Simulation summary

We ran HSE06-D3(BJ)//r²SCAN+rVV10 on the reaction O-H* + Ru(cymene)(chd) → O-Ru(cymene)(chd·H)* (Ru(cymene)(chd) = (1,3-cyclohexadiene)(p-cymene)ruthenium) at a full inhibitor layer of bis(dimethylamino)dimethylsilane (bound by SiMe2(NMe2)2 + H* → SiC4H12N* + C2H7N; 2.1 per nm²) on amorphous SiO2 with 4.1 OH/nm² (supercell area of 1.45 nm²) (remark: not checked against measurements; an unconfirmed saddle; one patch of a glass that a learned potential made; the slab has a lower form) and found that its transition-state energy (relative to the separated reactants) is 0.97 eV, its activation barrier (from the adsorbed state) is 1.82 eV and its shift of the transition-state energy by the inhibitor (inhibited less uninhibited surface, each at its best site) is 1.63 eV.